First-principles data

compound	space group	system	method	remark	result
wurtzite CuCl	P63mc	-0.8% uniaxial strain along [1-100]	DFT-LDA	doubtful: it includes the strain energy of another functional's geometry	E<sub>strain</sub> -1.334 meV per atom
SnWS<sub>5</sub>	C2	-	WC	-	theoretical band gap 0.2 eV
NaCl-type CdSe	-	started as Pnma	LDA (VWN)	doubtful	density of electronic states g(E) within roughly 0.4 eV on either side of the Fermi level 0.208 states/eV per atom
GeTi2O6	C2	-	DFT (PBE)	-	formation energy per atom -2.5 eV/atom